Relaxed structures from a DFT study of interstitial O near the interface of amorphous Al2O3 on amorphous InGa3Zn2O8

They can include metastable forms and reference structures, such as a clean host or a free molecule. Learned potentials proposed many of the starting structures, and made any amorphous part.

A periodic cell (Al52Ga30In10O159Zn20), relaxed in r2SCAN:
271
Lattice="11 0 0 0 11 0 0 0 25.3497" pbc="T T T"
Ga 8.345 3.898 0.22
O 7.858 9.367 0.222
O 0.271 9.895 0.279
In 2.494 3.893 0.432
Zn 7.57 0.322 0.705
Zn 3.582 0.677 0.674
O 5.594 7.191 0.727
Ga 5.526 5.227 0.944
Ga 9.575 9.077 0.929
Ga 3.419 7.335 0.993
O 3.669 5.462 1.149
O 8.937 5.456 1.143
O 5.771 3.182 1.196
In 10.972 6.178 1.249
O 1.5 7.718 1.191
O 8.962 2.811 1.598
O 2.973 2.284 1.677
Zn 10.91 2.85 1.702
O 3.28 10.104 1.724
O 0.35 0.97 1.763
Zn 1.43 9.705 1.9
O 8.986 10.545 2.13
O 6.276 0.337 2.167
O 0.773 4.45 2.325
O 9.868 7.788 2.335
Ga 6.042 2.081 2.601
O 6.01 5.5 2.776
Zn 8.297 6.402 2.751
O 3.923 7.82 2.763
O 7.255 7.999 3.078
Ga 10.288 0.356 3.174
Zn 8.685 3.673 3.26
Ga 5.619 7.282 3.289
Ga 3.846 9.858 3.442
Ga 2.822 1.995 3.459
In 7.295 10.011 3.469
O 0.39 9.821 3.617
O 7.286 2.433 3.927
O 4.654 2.522 3.851
Zn 4.785 4.556 3.88
O 0.968 6.711 3.862
Ga 10.724 8.057 3.965
O 2.855 0.33 4.138
Ga 1.278 4.808 4.071
O 10.033 1.864 4.269
O 8.737 5.24 4.277
Zn 2.815 7.125 4.309
O 5.421 9.773 4.381
O 1.762 2.943 4.579
O 3.126 5.2 4.65
O 8.709 10.673 4.902
O 2.966 8.898 5.035
O 5.175 7.221 5.128
Ga 8.344 1.519 5.196
Zn 1.615 10.318 5.162
Ga 5.529 2.438 5.536
O 5.939 4.25 5.588
O 10.088 7.997 5.658
O 0.563 4.716 5.83
Zn 10.736 2.92 5.862
Ga 4.64 8.849 5.954
O 6.688 1.125 6.085
In 7.849 4.993 6.188
Zn 4.853 5.841 6.363
O 8.781 2.879 6.469
In 2.479 3.845 6.514
Zn 10.818 6.343 6.635
O 4.093 2.423 6.716
In 9.196 9.581 6.694
O 0.633 10.264 6.767
O 4.581 10.438 6.984
O 7.162 9.169 7.202
O 0.999 2.475 7.437
Ga 6.358 10.805 7.373
O 9.234 5.734 7.455
O 6.363 6.009 7.605
O 1.367 7.065 7.588
O 3.697 5.076 7.702
Zn 1.52 0.606 7.825
O 4.273 8.048 7.765
Ga 0.896 8.759 7.916
O 8.943 0.299 8.009
Ga 4.495 1.915 8.429
In 8.098 2.233 8.456
O 10.125 8.915 8.558
O 6.185 1.177 8.673
Zn 2.998 6.699 8.67
In 6.256 7.817 8.737
Ga 3.919 9.776 8.672
O 3.213 0.719 8.881
Ga 5.503 4.819 8.902
O 2.111 9.483 9.05
O 7.186 4.013 9.074
Ga 0.433 2.759 9.224
Zn 8.871 5.16 9.234
O 9.703 3.233 9.504
O 4.542 3.293 9.641
O 5.568 9.705 9.602
O 0.366 0.875 9.665
Ga 9.711 10.92 9.696
O 1.681 4.001 9.789
O 4.896 6.283 9.9
O 7.852 7.258 9.953
Ga 9.557 7.932 10.06
O 10.267 6.269 10.228
Zn 2.115 0.103 10.461
Zn 6.354 0.276 10.538
O 8.301 0.977 10.505
Ga 3.123 3.329 10.803
O 2.382 6.921 10.79
O 9.983 9.546 10.991
In 0.853 5.428 11.171
O 3.191 9.822 11.411
O 2.407 1.799 11.49
In 9.177 2.572 11.625
Zn 7.661 6.23 11.646
Ga 4.246 6.391 11.659
O 5.352 1.126 11.975
O 10.977 3.58 11.962
O 3.497 4.66 12.043
Ga 2.293 8.385 12.013
O 8.215 4.46 12.098
O 5.959 6.868 12.338
O 8.903 7.648 12.622
O 10.359 1.045 12.827
Ga 1.174 1.493 12.843
O 7.941 8.805 12.777
Ga 9.993 9.293 12.83
Zn 4.068 10.823 12.823
O 3.567 7.535 13.096
O 0.725 8.402 13.06
Ga 6.169 1.973 13.341
O 0.652 5.664 13.286
Ga 6.245 8.321 13.425
O 2.113 0.047 13.529
O 8.035 2.124 13.56
O 6.006 3.768 13.653
Al 0.074 4.059 13.678
O 5.822 10.107 13.746
Al 7.848 4.139 13.797
Zn 4.112 4.198 13.774
O 1.278 2.831 14.067
Al 0.7 7.074 14.286
O 9.754 10.058 14.475
Ga 9.428 0.97 14.563
O 9.546 4.034 14.567
O 7.51 5.661 14.75
Al 3.707 7.495 14.942
O 5.441 1.466 15.059
O 4.198 5.71 15.069
O 5.739 7.637 15.107
O 3.356 9.297 15.177
Al 2.021 10.479 15.174
O 2.059 6.782 15.315
O 10.324 7.293 15.327
Al 6.284 10.908 15.279
O 3.269 3.45 15.502
Al 5.895 5.803 15.611
Al 8.756 6.524 15.748
O 7.936 0.379 15.793
Al 1.449 2.514 15.842
O 10.522 1.897 15.883
Al 2.522 5.119 15.9
Al 9.982 9.003 15.966
O 2.293 0.967 16.064
O 0.825 4.273 16.085
O 8.291 8.262 16.082
O 0.704 9.656 16.066
Al 4.771 2.748 16.174
Al 9.869 3.587 16.373
O 5.847 4.147 16.474
O 5.727 9.827 16.529
Al 6.634 8.259 16.723
Al 4.075 9.36 16.816
O 8.14 2.857 16.91
O 9.018 5.181 16.91
O 4.06 7.638 17.029
O 6.748 6.411 17.144
Al 8 1.187 17.403
Al 7.372 4.396 17.354
O 2.667 5.293 17.641
O 4.362 1.969 17.662
O 2.924 10.222 17.696
O 1.588 2.543 17.809
Al 1.181 9.628 17.802
Al 2.732 1.048 17.937
O 10.246 9.112 18.106
O 10.346 3.464 18.215
Al 2.908 6.963 18.175
O 1.46 7.959 18.248
O 6.588 0.625 18.309
Al 1.224 4.339 18.275
O 9.402 0.793 18.425
O 6.911 8.562 18.455
O 0.931 0.212 18.606
Al 10.96 1.805 18.552
O 0.171 5.739 18.569
Al 7.308 6.85 18.914
Al 9.524 5.06 18.961
Al 10.809 7.436 18.959
O 7.572 4.782 19.068
O 9.05 6.872 19.081
Al 5.201 1.571 19.209
Al 9.516 10.251 19.337
Al 6.441 10.081 19.385
O 4.785 9.36 19.638
O 3.465 0.955 19.678
O 3.518 6.81 19.799
O 6.032 2.919 20.125
O 1.918 4.258 20.053
O 6.019 6.447 20.068
O 8.025 10.087 20.225
O 0.503 1.899 20.269
Al 1.035 0.154 20.488
Al 6.205 4.708 20.517
O 5.786 0.47 20.612
Al 4.967 7.836 20.636
O 2.16 9.747 20.587
O 9.847 4.71 20.681
O 0.25 7.493 20.679
Al 3.838 10.476 20.673
Al 2.99 5.486 20.815
O 10.49 10.326 20.778
Al 1.359 3.043 21.234
O 4.426 4.6 21.378
Al 6.637 1.822 21.478
Al 0.111 5.826 21.547
Al 1.794 8.15 21.535
O 6.316 8.585 21.604
O 1.869 6.253 21.937
O 3.658 8.221 21.887
Al 7.675 9.57 21.89
O 8.316 2.349 21.968
O 7.246 4.887 22.023
Al 8.931 4.216 22.146
O 2.74 2.453 22.245
O 1.071 0.396 22.282
O 0.479 3.989 22.4
O 3.983 10.938 22.478
Al 10.686 10.174 22.599
Al 4.185 3.395 22.659
O 9.16 9.054 22.724
O 7.17 0.104 22.844
O 5.682 2.463 22.837
O 9.841 6.033 22.777
Al 2.546 0.828 23.043
O 0.88 8.825 23.038
Al 6.63 5.772 23.44
O 5.054 6.39 23.426
Al 8.509 1.364 23.459
Al 4.272 7.916 23.483
Al 5.441 10.807 23.524
Al 9.303 7.473 23.558
O 10.005 0.474 23.883
O 9.302 3.759 23.937
O 7.631 7.113 24.045
Al 0.068 3.967 24.076
O 5.443 9.147 24.146
O 4.079 3.49 24.422
O 2.943 8.021 24.636
O 2.138 0.56 24.7
Al 5.738 2.597 24.761
O 6.675 4.58 24.819
Al 1.115 8.389 24.783
O 5.149 0.87 24.896
O 7.563 1.917 24.862
O 0.953 5.167 25
O 10.324 7.701 24.996
O 0.537 2.596 25.091
Al 6.636 8.202 25.072
Al 0.429 0.75 25.237

A periodic cell (Al52Ga30In10O159Zn20, charge -1, net moment 1 μB), relaxed in r2SCAN:
271
Lattice="11 0 0 0 11 0 0 0 25.3497" pbc="T T T"
Ga 8.364 3.908 0.224
O 7.876 9.377 0.207
O 0.291 9.901 0.271
In 2.504 3.894 0.441
Zn 7.6 0.341 0.716
Zn 3.613 0.667 0.684
O 5.597 7.182 0.695
Ga 9.589 9.084 0.925
Ga 5.536 5.226 0.954
Ga 3.438 7.337 0.996
O 3.679 5.463 1.146
O 8.951 5.467 1.133
O 5.784 3.187 1.196
O 1.516 7.723 1.19
In 10.988 6.183 1.261
O 8.971 2.816 1.597
O 2.991 2.277 1.668
Zn 10.914 2.851 1.704
O 3.292 10.081 1.707
O 0.357 0.972 1.768
Zn 1.435 9.71 1.907
O 6.271 0.338 2.149
O 8.989 10.555 2.116
O 0.8 4.443 2.303
O 9.863 7.792 2.321
Ga 6.031 2.078 2.605
O 6.005 5.5 2.784
Zn 8.296 6.388 2.754
O 3.933 7.807 2.768
O 7.25 7.995 3.053
Ga 10.28 0.362 3.18
Zn 8.705 3.637 3.291
Ga 5.623 7.276 3.328
Ga 3.841 9.84 3.435
Ga 2.816 1.99 3.45
In 7.284 10.008 3.456
O 0.376 9.816 3.605
O 4.642 2.511 3.849
O 0.943 6.701 3.837
O 7.274 2.423 3.925
Zn 4.771 4.549 3.885
Ga 10.704 8.055 3.961
O 2.842 0.315 4.109
Ga 1.27 4.793 4.064
O 9.996 1.88 4.26
O 8.719 5.229 4.283
Zn 2.788 7.122 4.303
O 5.415 9.756 4.371
O 1.75 2.934 4.563
O 3.106 5.205 4.642
O 8.693 10.674 4.889
O 2.957 8.892 5.027
Ga 8.304 1.509 5.212
O 5.181 7.211 5.151
Zn 1.605 10.32 5.15
Ga 5.484 2.419 5.554
O 5.899 4.233 5.591
O 10.033 7.969 5.638
O 0.518 4.693 5.807
Zn 10.684 2.905 5.871
Ga 4.637 8.846 5.96
O 6.652 1.109 6.099
In 7.808 4.988 6.192
Zn 4.804 5.823 6.369
O 8.736 2.867 6.49
In 2.426 3.823 6.526
Zn 10.754 6.308 6.599
O 4.035 2.401 6.712
In 9.123 9.556 6.676
O 0.543 10.247 6.706
O 4.551 10.439 6.981
O 7.081 9.127 7.174
O 0.932 2.437 7.426
Ga 6.333 10.791 7.412
O 9.185 5.735 7.484
O 6.314 5.98 7.619
O 1.308 7.021 7.551
O 3.645 5.06 7.702
Zn 1.456 0.562 7.786
O 4.21 8.037 7.751
Ga 0.838 8.724 7.826
O 8.788 0.235 8.053
Ga 4.423 1.897 8.43
In 8.018 2.219 8.478
O 10.085 8.882 8.522
Ga 3.851 9.773 8.649
O 6.112 1.167 8.7
Zn 2.929 6.68 8.664
In 6.173 7.801 8.738
O 3.131 0.709 8.876
Ga 5.44 4.804 8.915
O 2.03 9.487 8.948
O 7.123 3.999 9.134
Ga 0.364 2.711 9.211
Zn 8.808 5.095 9.237
O 9.642 3.2 9.52
O 4.479 3.277 9.64
O 5.49 9.699 9.596
O 0.24 0.827 9.668
Ga 9.575 10.882 9.745
O 1.618 3.949 9.778
O 4.807 6.286 9.888
Ga 9.467 7.89 9.948
O 7.746 7.279 9.995
Zn 1.948 0.065 10.4
O 10.092 6.229 10.354
Zn 6.257 0.254 10.574
O 8.206 0.965 10.566
O 2.256 6.871 10.718
Ga 3.064 3.296 10.804
O 9.744 9.451 11.021
In 0.776 5.388 11.146
O 3.007 9.778 11.334
O 2.379 1.741 11.481
Zn 7.729 6.171 11.643
In 9.146 2.538 11.653
Ga 4.222 6.333 11.658
Ga 2.164 8.312 11.937
O 5.267 1.13 12.025
O 10.967 3.54 11.961
O 3.456 4.617 12.049
O 8.226 4.409 12.17
O 5.941 6.605 12.374
Zn 3.889 10.887 12.63
Ga 1.15 1.5 12.845
O 10.348 1.081 12.865
O 8.349 7.841 12.947
Ga 9.753 9.08 12.856
O 3.484 7.496 13.008
O 0.578 8.315 12.993
O 5.751 9.714 13.163
O 0.654 5.623 13.284
Ga 6.218 1.779 13.431
Ga 6.551 8.011 13.381
O 2.075 0.04 13.529
O 8.069 2.104 13.678
O 6.016 3.615 13.719
Al 0.063 4.032 13.667
Zn 4.176 4.146 13.743
O 6.792 10.579 13.779
Al 7.831 4.054 13.855
O 1.287 2.835 14.082
Al 0.707 7.041 14.263
O 9.691 10.022 14.437
Ga 9.482 0.961 14.598
O 9.571 4.046 14.613
O 7.501 5.588 14.809
Al 3.731 7.496 14.826
O 4.214 5.708 15.026
O 5.789 7.612 15.072
O 3.37 9.287 15.128
O 5.499 1.434 15.213
Al 2.036 10.484 15.171
O 2.087 6.796 15.284
O 10.338 7.289 15.305
Al 6.503 0.018 15.512
O 3.291 3.45 15.517
Al 5.884 5.792 15.64
Al 8.785 6.499 15.723
O 10.573 1.914 15.93
Al 1.483 2.525 15.856
Al 2.562 5.134 15.884
Al 9.975 9.005 15.929
O 8.144 0.392 15.996
O 2.32 0.969 16.067
O 0.87 4.289 16.14
O 8.31 8.226 16.106
O 0.691 9.68 16.055
Al 4.786 2.759 16.213
Al 9.905 3.606 16.402
O 5.839 4.162 16.532
O 5.762 9.795 16.466
Al 6.64 8.226 16.72
Al 4.099 9.358 16.751
O 9.055 5.211 16.941
O 8.166 2.904 16.965
O 4.132 7.65 17.028
O 6.75 6.401 17.176
Al 7.387 4.448 17.371
Al 8.088 1.265 17.54
O 2.715 5.324 17.63
O 4.369 1.987 17.704
O 2.958 10.213 17.662
O 1.633 2.55 17.829
Al 1.196 9.639 17.791
Al 2.759 1.041 17.945
O 10.287 9.136 18.143
O 10.391 3.485 18.237
Al 1.258 4.367 18.243
Al 2.96 6.991 18.165
O 1.497 7.972 18.233
O 6.613 0.628 18.296
O 6.927 8.573 18.449
O 0.982 0.222 18.613
O 9.46 0.853 18.555
Al 0.025 1.834 18.578
O 0.205 5.764 18.573
Al 7.34 6.872 18.932
Al 9.56 5.084 18.967
Al 10.845 7.457 18.965
O 7.604 4.806 19.091
O 9.082 6.896 19.104
Al 5.218 1.575 19.23
Al 6.472 10.085 19.395
Al 9.56 10.263 19.373
O 3.491 0.933 19.697
O 4.818 9.37 19.657
O 3.552 6.832 19.799
O 1.949 4.279 20.045
O 6.066 2.93 20.125
O 6.052 6.465 20.085
O 8.057 10.083 20.231
O 0.561 1.905 20.291
Al 1.077 0.162 20.504
Al 6.238 4.721 20.518
O 5.84 0.485 20.613
O 2.179 9.739 20.589
O 9.881 4.72 20.686
O 0.285 7.502 20.685
Al 5 7.846 20.651
Al 3.851 10.456 20.691
Al 3.022 5.501 20.804
O 10.53 10.338 20.807
Al 1.404 3.069 21.236
O 4.455 4.607 21.366
Al 6.67 1.84 21.484
Al 1.821 8.155 21.544
Al 0.145 5.834 21.55
O 6.348 8.6 21.614
O 1.907 6.262 21.937
O 3.687 8.245 21.893
Al 7.708 9.582 21.901
O 8.347 2.359 21.969
O 7.275 4.895 22.027
Al 8.961 4.232 22.149
O 2.776 2.467 22.248
O 1.119 0.393 22.297
O 0.516 4.005 22.404
O 4.016 10.95 22.48
Al 10.723 10.182 22.618
Al 4.215 3.417 22.662
O 9.191 9.061 22.732
O 5.711 2.484 22.836
O 9.867 6.042 22.775
O 7.201 0.112 22.852
O 0.908 8.825 23.045
Al 2.586 0.847 23.055
Al 6.651 5.776 23.443
O 5.077 6.394 23.386
Al 8.539 1.377 23.464
Al 4.295 7.918 23.489
Al 5.472 10.812 23.527
Al 9.325 7.478 23.563
O 10.034 0.487 23.882
O 9.326 3.766 23.936
O 7.651 7.118 24.044
Al 0.092 3.977 24.079
O 5.463 9.152 24.148
O 4.099 3.505 24.421
O 2.962 8.015 24.634
O 2.167 0.573 24.708
Al 5.757 2.61 24.763
O 6.69 4.583 24.817
Al 1.135 8.387 24.79
O 5.165 0.883 24.885
O 7.583 1.927 24.86
O 0.971 5.18 24.998
O 10.345 7.706 24.995
O 0.557 2.602 25.09
Al 6.657 8.206 25.076
Al 0.457 0.757 25.245

A periodic cell (Al52Ga30In10O159Zn20, charge -2), relaxed in r2SCAN:
271
Lattice="11 0 0 0 11 0 0 0 25.3497" pbc="T T T"
Ga 8.351 3.902 0.23
O 7.844 9.37 0.206
O 0.259 9.89 0.262
In 2.491 3.878 0.441
Zn 7.555 0.338 0.731
Zn 3.599 0.644 0.682
O 5.591 7.17 0.72
Ga 9.555 9.079 0.919
Ga 5.519 5.228 0.989
Ga 3.397 7.317 1.011
O 3.656 5.449 1.141
O 5.752 3.187 1.21
O 8.918 5.454 1.169
O 1.478 7.713 1.193
In 10.954 6.176 1.267
O 8.967 2.805 1.594
O 2.962 2.252 1.669
Zn 10.904 2.825 1.696
O 3.248 10.051 1.692
O 0.313 0.943 1.776
Zn 1.382 9.719 1.905
O 8.939 10.547 2.114
O 6.231 0.341 2.175
O 0.765 4.423 2.295
O 9.814 7.786 2.306
Ga 5.992 2.087 2.628
O 5.947 5.505 2.833
Zn 8.244 6.363 2.787
O 3.87 7.762 2.786
O 7.219 7.965 3.111
Ga 10.212 0.354 3.202
Zn 8.714 3.62 3.295
Ga 5.568 7.292 3.4
Ga 3.764 9.783 3.427
Ga 2.783 1.97 3.454
In 7.228 9.991 3.471
O 0.322 9.804 3.591
O 0.855 6.669 3.832
O 4.597 2.499 3.87
O 7.258 2.455 3.9
Zn 4.733 4.541 3.944
Ga 10.64 8.05 3.953
O 2.804 0.285 4.094
Ga 1.201 4.749 4.063
O 9.929 1.88 4.277
O 8.663 5.198 4.317
Zn 2.703 7.08 4.329
O 5.352 9.604 4.312
O 1.692 2.894 4.554
O 3.025 5.168 4.625
O 8.67 10.671 4.852
O 2.871 8.861 5.016
Zn 1.549 10.326 5.147
Ga 8.193 1.486 5.206
O 5.082 7.141 5.21
Ga 5.379 2.348 5.606
O 9.901 7.95 5.596
O 5.83 4.17 5.653
O 0.407 4.639 5.783
O 6.519 0.955 5.936
Zn 10.573 2.862 5.925
Ga 4.554 8.803 5.971
In 7.733 4.914 6.217
O 8.62 2.796 6.529
In 2.317 3.806 6.529
Zn 4.72 5.763 6.461
Zn 10.634 6.286 6.543
O 0.361 10.268 6.602
O 3.922 2.411 6.729
In 9.027 9.563 6.668
O 4.411 10.431 6.883
O 6.988 9.123 7.081
O 0.859 2.398 7.442
O 1.24 7.045 7.35
O 9.126 5.644 7.49
Ga 6.18 10.761 7.469
O 3.441 5.097 7.689
O 6.24 5.943 7.685
Ga 0.721 8.712 7.689
Zn 1.34 0.492 7.824
O 4.118 8.038 7.803
O 8.784 0.211 8.099
O 10.002 8.761 8.427
O 6.078 1.328 8.494
Ga 4.378 1.97 8.466
In 7.971 2.182 8.581
Zn 2.759 6.685 8.632
Ga 3.741 9.833 8.591
In 6.098 7.833 8.748
O 1.894 9.644 8.693
O 3.116 0.756 8.895
Ga 5.513 4.847 9.088
Ga 0.349 2.72 9.244
O 7.14 4.005 9.263
Zn 8.771 5.091 9.295
O 5.535 9.883 9.273
O 9.62 3.181 9.533
O 4.438 3.374 9.64
O 0.218 0.852 9.693
O 1.57 4.006 9.753
Ga 9.548 10.929 9.795
Ga 9.383 7.919 9.932
O 4.826 6.34 9.979
O 7.653 7.369 10.022
Zn 1.961 0.21 10.442
O 9.943 6.246 10.405
O 1.943 6.95 10.481
O 8.168 0.946 10.612
Ga 3.029 3.43 10.819
Zn 6.259 10.771 10.943
O 9.789 9.471 10.97
In 0.668 5.422 11.129
O 2.892 9.742 11.123
O 2.325 1.871 11.449
In 9.133 2.535 11.692
Zn 7.796 6.29 11.816
Ga 4.499 6.402 11.799
Ga 2.108 8.262 11.777
O 10.938 3.582 11.94
O 3.517 4.719 12.043
O 5.523 9.241 11.964
O 5.251 1.049 12.097
O 8.234 4.422 12.179
Zn 4.06 10.483 12.547
O 6.073 6.595 12.651
Ga 9.808 9.108 12.837
O 10.405 1.109 12.871
Ga 1.227 1.468 12.878
O 3.408 7.483 12.908
O 8.393 7.931 12.91
O 0.595 8.312 12.94
O 0.667 5.632 13.274
Ga 6.579 8.507 13.291
Ga 6.223 1.707 13.46
O 2.161 10.983 13.452
Al 0.084 4.032 13.649
O 8.089 2.074 13.675
O 6.038 3.569 13.729
Zn 4.215 4.139 13.717
Al 7.839 4.044 13.856
O 6.857 10.293 13.949
O 1.326 2.852 14.064
Al 0.751 7.063 14.235
O 9.793 10.049 14.421
Ga 9.504 0.957 14.609
O 9.601 4.015 14.603
Al 3.79 7.524 14.725
O 7.575 5.582 14.818
O 4.255 5.747 14.967
O 5.8 7.72 15.039
O 3.465 9.311 15.071
Al 2.104 10.493 15.121
O 2.143 6.836 15.249
O 5.628 1.414 15.261
O 10.384 7.312 15.286
O 3.35 3.471 15.496
Al 5.939 5.88 15.536
Al 6.628 10.954 15.498
Al 8.823 6.54 15.717
Al 1.531 2.554 15.84
O 10.628 1.933 15.944
Al 2.631 5.172 15.861
Al 10.023 9.033 15.911
O 2.362 0.988 16.015
O 0.766 9.681 16.027
O 8.252 0.391 16.062
O 0.93 4.318 16.13
O 8.365 8.259 16.113
Al 4.872 2.777 16.173
Al 9.934 3.617 16.389
O 5.87 4.221 16.479
O 5.816 9.856 16.577
Al 6.673 8.266 16.694
Al 4.16 9.37 16.72
O 9.112 5.241 16.934
O 8.197 2.945 16.96
O 6.799 6.44 17.13
O 4.179 7.681 17.062
Al 7.41 4.509 17.314
Al 8.132 1.31 17.554
O 2.754 5.354 17.615
O 3.007 10.236 17.618
O 4.419 2.025 17.676
O 1.682 2.563 17.806
Al 1.249 9.66 17.761
Al 2.814 1.064 17.902
O 10.322 9.163 18.123
O 10.441 3.506 18.221
Al 1.29 4.39 18.204
Al 2.999 7.018 18.163
O 1.533 8 18.236
O 6.668 0.686 18.339
O 6.974 8.588 18.447
Al 0.072 1.844 18.546
O 1.026 0.232 18.594
O 9.495 0.886 18.581
O 0.243 5.788 18.572
Al 9.589 5.106 18.933
Al 7.368 6.888 18.906
Al 10.875 7.486 18.946
O 7.615 4.843 19.054
O 9.114 6.916 19.095
Al 5.254 1.611 19.207
Al 6.5 10.108 19.351
Al 9.572 10.276 19.359
O 3.531 0.964 19.661
O 4.862 9.389 19.683
O 3.564 6.85 19.809
O 1.962 4.289 20.035
O 6.085 2.962 20.126
O 6.074 6.491 20.073
O 8.066 10.096 20.235
O 0.591 1.909 20.27
Al 1.095 0.167 20.486
Al 6.264 4.75 20.497
O 5.837 0.513 20.627
O 2.229 9.771 20.599
O 9.886 4.733 20.663
O 0.308 7.529 20.672
Al 5.018 7.862 20.662
Al 3.902 10.515 20.678
Al 3.029 5.511 20.797
O 10.553 10.33 20.788
Al 1.405 3.082 21.221
O 4.463 4.624 21.371
Al 6.665 1.874 21.481
Al 0.144 5.859 21.517
Al 1.845 8.17 21.536
O 6.353 8.581 21.67
O 1.901 6.258 21.932
O 3.693 8.224 21.91
Al 7.705 9.584 21.898
O 8.346 2.36 21.986
O 7.285 4.904 22.024
Al 8.982 4.252 22.144
O 2.773 2.474 22.242
O 1.111 0.402 22.29
O 0.489 3.988 22.398
O 4.02 10.963 22.487
Al 10.729 10.181 22.6
Al 4.212 3.427 22.658
O 9.864 6.056 22.745
O 9.193 9.063 22.724
O 5.71 2.499 22.846
O 7.197 0.095 22.877
O 0.913 8.829 23.042
Al 2.577 0.851 23.052
O 5.073 6.378 23.427
Al 8.516 1.355 23.467
Al 6.648 5.76 23.452
Al 9.312 7.478 23.548
Al 4.281 7.898 23.507
Al 5.468 10.797 23.538
O 10.025 0.483 23.877
O 9.318 3.804 23.948
Al 0.085 3.967 24.077
O 7.649 7.103 24.055
O 5.432 9.143 24.177
O 4.079 3.489 24.421
O 2.94 7.988 24.645
O 2.151 0.563 24.704
Al 5.744 2.615 24.77
O 6.676 4.57 24.833
Al 1.113 8.374 24.787
O 5.163 0.877 24.898
O 7.574 1.924 24.868
O 0.954 5.168 25.007
O 10.326 7.693 24.986
O 0.545 2.588 25.088
Al 6.636 8.186 25.078
Al 0.435 0.744 25.237
